crystal & symmetry & method & bulk modulus [GPa] \\
\hline
In$_{5}$RhLa & P4/mmm & r2SCAN & 73 \\
Pt$_{3}$Ta & P6$_{3}$/mmc & PBE & 262 \\
Ir$_{2}$ScLiH$_{6}$ & Fm$\bar{3}$m & r2SCAN & 145 \\
HfBaP$_{2}$ & R$\bar{3}$m & r2SCAN & 77 \\
BeCoSc & Cmcm & r2SCAN & 116 \\
ErMg2 & P63/mmc & PBE & 44 \\
Heusler GaTiNi$_{2}$ & - & PBE & 167 \\
MoNdBO$_{6}$ & P2$_{1}$ & r2SCAN+rVV10 & 124 \\
SrRu6AlAs3 & P-6m2 & PBE & 174 \\
BiAuLi$_{2}$ & P$\bar{3}$m1 & r2SCAN & 38 \\
Cu$_{2}$LaGe$_{2}$ & I4/mmm & PBE & 93 \\
CsRbNb2O6 & C2/m & r2SCAN & 65 \\
NiIr4 & Immm & r2SCAN & 341 \\
GdRh2Si2 & I4/mmm & r2SCAN & 162 \\
Mo$_{2}$SrO$_{7}$ & Cmme & r2SCAN & 21 \\
Zn$_{4}$KAs$_{3}$ & P4/mmm & r2SCAN & 38 \\